DFT results

Crystal, System, Method, Remark, Mean ICOHP for F-Zr pairs where the added F binds to 1 Zr [eV], "Mean ICOBI per F–Zr bond, added F with 1 Zr neighbours"
"HF/hydroxylated m-ZrO2(001), θ(HF) = 3.7 nm⁻², bridging OH before adsorption 7.5 nm⁻²", 1.07 nm² supercell, r²SCAN+rVV10, from a provisional projection, -5.41, 0.65